First-principles data

amorphous HfO₂ with 6.7 OH/nm², reaction O-H* + ZnEt2 → O-ZnEt* + C2H6 (ZnEt2 = diethylzinc) at a full inhibitor layer of (dimethylamino)trimethylsilane (bound by SiMe3(NMe2) + H* → SiC3H9* + C2H7N; 2.5 per nm²), less one molecule per cell,, in-plane cell area 1.19 nm², pressure of the gas 10 Pa by transition-state theory on rev-vdW-DF2//r²SCAN+rVV10 (remark: not checked against measurements; one patch of a glass that a learned potential made; with estimated vibrations) => log₁₀ of the net reaction rate per surface site (s⁻¹) at 150 °C, side reactions ignored 4.1, log₁₀ of the net reaction rate per surface site (s⁻¹) at 250 °C, side reactions ignored 3.4, log₁₀ of the net reaction rate per surface site (s⁻¹) at 350 °C, side reactions ignored 2.8
bare (110) face of tungsten, reaction MoCl5 → MoCl4* + Cl* at a full inhibitor layer of 1,2-ethanedithiol (bound by ethanedithiol → C2H5S2* + ½ H2; 3.4 per nm²), less one molecule per cell,, in-plane cell area 1.48 nm², pressure of the gas 10 Pa by transition-state theory on optB88-vdW//r²SCAN+rVV10 (remark: not checked against measurements; an unconfirmed saddle; other bonds change too; the inhibitors move aside, over an unknown barrier; the product can fall back, so it assumes a further step that takes 1 s; with estimated vibrations) => log₁₀ of the net reaction rate per surface site (s⁻¹) at 250 °C, side reactions ignored 3.8, log₁₀ of the net reaction rate per surface site (s⁻¹) at 400 °C, side reactions ignored 3.2, log₁₀ of the net reaction rate per surface site (s⁻¹) at 550 °C, side reactions ignored 2.9
amorphous SiO₂ with 4.1 OH/nm², reaction C8H18O3P* + H2 → OctPO3H2 + H* at a full inhibitor layer of octylphosphonic acid (bound by OctPO3H2 + OH* → PC8H18O3* + H2O; 4.1 per nm²), in-plane cell area 1.45 nm², pressure of the gas 10 Pa by transition-state theory on HSE06-D3(BJ)//r²SCAN+rVV10 (remark: r2SCAN+rVV10 missed its lab check on layers' densities and losses; one patch of a glass that a learned potential made; the loss may only thin the layer; the reference surface relaxed to a lower form; the slab has a lower form) => log₁₀ of the net reaction rate per surface site (s⁻¹) at 150 °C, side reactions ignored -15.9, log₁₀ of the net reaction rate per surface site (s⁻¹) at 250 °C, side reactions ignored -12.2, log₁₀ of the net reaction rate per surface site (s⁻¹) at 350 °C, side reactions ignored -9.8, log₁₀ of the net reaction rate per surface site (s⁻¹) at 450 °C, side reactions ignored -8.0
clean TiN(100), reaction Mo(CO)6 → Mo(CO)5* + CO* at a full inhibitor layer of butanethiol (bound by BuSH → C4H9S* + ½ H2; 5.6 per nm²), less one molecule per cell,, in-plane cell area 1.78 nm², pressure of the gas 10 Pa by transition-state theory on rev-vdW-DF2//r²SCAN+rVV10 (remark: not checked against measurements; a structure isn't fully relaxed; from a constrained structure, not a true saddle; other bonds change too; the product can fall back, so it assumes a further step that takes 1 s; the reference layer relaxed to a lower form; with estimated vibrations) => log₁₀ of the net reaction rate per surface site (s⁻¹) at 150 °C, side reactions ignored -32.7, log₁₀ of the net reaction rate per surface site (s⁻¹) at 250 °C, side reactions ignored -29.2, log₁₀ of the net reaction rate per surface site (s⁻¹) at 350 °C, side reactions ignored -27.1
bare Ru(0001), reaction Hf(NMe2)4 → C8H23HfN4* + H* (by C-H scission; Hf(NMe2)4 = tetrakis(dimethylamido)hafnium) at a full inhibitor layer of 1,3-diisopropylimidazol-2-ylidene (bound by IiPr → C9H15N2* + ½ H2; 1.9 per nm²), less one molecule per cell,, 1.57 nm² cell, gas at 10 Pa by transition-state theory on optB88-vdW//r²SCAN+rVV10 (remark: not checked against measurements; assumes that the H is carried off; from a constrained structure, not a true saddle; the top may be a constrained point on the way into the layer; with estimated vibrations) => log₁₀ of the net reaction rate per surface site (s⁻¹) at 150 °C, side reactions ignored 4.0, log₁₀ of the net reaction rate per surface site (s⁻¹) at 250 °C, side reactions ignored 2.5, log₁₀ of the net reaction rate per surface site (s⁻¹) at 350 °C, side reactions ignored 1.0
bare (111) face of copper, reaction Cu(hfac)2 → Cu(hfac)* + hfac* (Cu(hfac)2 = bis(hexafluoroacetylacetonato)copper) at a full inhibitor layer of aniline (bound by aniline → C6H6N* + ½ H2; 5.4 per nm²), less one molecule per cell,, in-plane cell area 1.48 nm², pressure of the gas 10 Pa by transition-state theory on r²SCAN+rVV10 (remark: not checked against measurements; a lower path may exist; crowded by its periodic images; from a constrained structure, not a true saddle; other bonds change too; the final products' energy is unknown; with estimated vibrations) => log₁₀ of the net reaction rate per surface site (s⁻¹) at 150 °C, side reactions ignored -52.5, log₁₀ of the net reaction rate per surface site (s⁻¹) at 250 °C, side reactions ignored -42.6, log₁₀ of the net reaction rate per surface site (s⁻¹) at 350 °C, side reactions ignored -35.9